Calculated properties

non-crystalline SiO2 bearing 4.1 surface OH groups per nm², reaction O-H* + SiH(NMe2)3 → O-Si(NMe2)3* + H2 (first ligand exchange), 1.45 nm² cell by r2SCAN+rVV10 (remark: one patch of a glass that a learned potential made) → calculated energy gap of the unreacted thin slab including surface states 6.20 eV, calculated gap between the highest occupied and lowest unoccupied levels of the thin slab at the transition state (surface states included) 4.32 eV, calculated thin-slab Eg including surface states after reaction and desorption of any gaseous byproduct 3.90 eV
β-Si3N4(0001) (NH2: 6.0 nm⁻², NH: 6.0 nm⁻²), etch step (*N)2(*NH)GeF + H2O(g) → (*N)2GeF(OH)···*NH2 (H2O adding across the Ge-N back bond (to *NH); Ge in place of the reacting Si atom), 1.50 nm² cell by HSE06-D3(BJ)//r2SCAN+rVV10 → calculated E_gap (thin slab, incl. surface states, before reaction) 4.38 eV, vacuum-aligned HOMO level of the starting slab -5.09 eV, vacuum-aligned LUMO level of the starting slab -0.70 eV, calculated gap between the highest occupied and lowest unoccupied levels of the thin slab at the TS, including surface states 4.44 eV, calculated gap between the highest occupied and lowest unoccupied levels of the thin slab with adsorbed products, including surface states 4.34 eV